Calculated properties

With r2SCAN+rVV10, we obtain for Ga2SeS2 (I41md) an atomic volume of 24.3 Å³/atom.
With r2SCAN+rVV10, we obtain for interstitial H in SrInBi2 (P4/mmm) a H binding energy (one added atom) of -0.59 eV, a ΔV_rel(H_i) of 4.4 Å³ and a Δμ_tot of the cell upon incorporation of a single H atom of 0.00 μB.
With r2SCAN, we obtain for the (1 1 -1) surface plane of SrP2 (P2_1/c) a γ_surf of 0.68 J m⁻².
With r2SCAN, we obtain for the (1 0 -1) surface plane of Ir3Si5 (P2_1/c) a γ_surf of 1.63 J m⁻².
With LDA, we obtain for MgZrN2 (I4_1/amd) a bulk modulus B of 209 GPa.
With HSE06, we obtain for ordered Cd0.5Zn0.5Te (C2/m) a calculated minimum vertical gap between the valence and conduction bands of 0.78 eV and a calculated band gap with SOC of 0.00 eV.
With r2SCAN+rVV10, we obtain for Ta3Cr3N (Fd-3m) a crystal density of 12.86 g cm⁻³, a formation energy ΔEcp relative to the most competing phases of 31 meV atom⁻¹, a cohesive energy per atom of 6.30 eV/atom and a D(EF) of 0.60 per eV per atom.
With r2SCAN, we obtain for the (11-20) surface plane of delafossite platinum cobaltate (NSP calculation) a WF of 4.57 eV.